We ran DFT-LDA on trigonal ordered Mg0.5Zn0.5Se (P3m1, No. 156) and found that its C13 is 40.15 GPa, its C33 is 104.8 GPa and its C44 is 15.86 GPa.
When orthorhombic Ta5NbC6 (Pmmm, No. 47) is calculated with GGA-PBE, the a is 3.162 Å, the lattice parameter b is 4.482 Å, the lattice constant c is 9.508 Å, the calculated density is 13.18 g/cm^3 and the mean nearest-neighbour (NN) spacing is 2.235 Å.